Computed values

r2SCAN gives CeRh₂Sn₂ (space group P4/nmm) a Ce 5d contribution to N(EF) in states per eV per Ce atom of 0.71, a Ce 4f contribution to N(EF) in states per eV per Ce atom of 0.48, a Rh 4d contribution to N(EF) in states per eV per Rh atom of 0.48, a Sn 5s contribution to N(EF) in states per eV per Sn atom of 0.043 and a Sn 5p contribution to N(EF) in states per eV per Sn atom of 0.40.
r2SCAN predicts that ThCr2Si2-type KNi₂Se₂ (space group I4/mmm) has a (ρλ)_max (worst transport axis) of 42.1 ×10⁻¹⁶ Ω m² and a spin polarization P of the electric current of -5 %.
r2SCAN gives ThZn₂ (space group P6/mmm) a free-carrier plasma frequency of 4.60 eV, a Fermi velocity vF (rms) of 3.96 ×10⁵ m/s, a figure of merit ρ0λ of 9.82 ×10⁻¹⁶ Ω m², a lowest plasma frequency ωp of 4.31 eV, a maximum plasma frequency of 5.12 eV and a product of resistivity and electron mean free path along the most favourable axis of 7.82 ×10⁻¹⁶ Ω m².
r2SCAN predicts that Sr₂PdGaN (space group P2₁/m) has a cell volume per atom of 23.0 Å^3/atom.